DFT results

1. Si3N4, primary knock-on nitrogen atom, β-Si3N4 type, PKA site: off 3-fold axes, CN = 3 (Si), cell: 182 atoms, 0 K, recoil angle to [10-10] ≈ 3°, to a PKA→neighbor bond vector = 74°, impact parameter b = 0.2 Å for N at 4.2 Å along the recoil direction: r2SCAN molecular dynamics (remark: not checked against measurements; from the kinematics of one head-on collision with a free atom) lowest H ion impact energy that can deliver the threshold recoil for any residual damage 78.6 eV, lowest He ion impact energy that can deliver the threshold recoil for any residual damage 28.5 eV, lowest B ion impact energy that can deliver the threshold recoil for any residual damage 20.0 eV, lowest F ion impact energy that can deliver the threshold recoil for any residual damage 20.2 eV, lowest Ar ion impact energy that can deliver the threshold recoil for any residual damage 25.6 eV, lowest As ion impact energy that can deliver the threshold recoil for any residual damage 37.1 eV